First-principles data

Calculations on the (11-20) surface of In2NSb (space group R3m) (7.8 Å film) with DFT (PBEsol) (remark: doubtful) yield a density of states within about 0.2 eV of the Fermi level of 0.151 states/eV per atom.

With DFT (PBE), we obtain for tetragonal Zr2TiN3(110) surface (space group I4/mmm) (film 6.8 angstroms in thickness) a density of states within about 0.2 eV of the Fermi level of 0.397 states/eV per atom.

Calculations on a (111) surface slab of Mg3Lu (~10 Å thick) with revPBE yield a density of states within about 0.2 eV of the Fermi level of 0.794 states/eV per atom.

With rVV10, we obtain for CrSi2-type TaGe2(0001) surface (film 9.0 angstroms in thickness) a density of states within about 0.2 eV of the Fermi level of 0.683 states/eV per atom.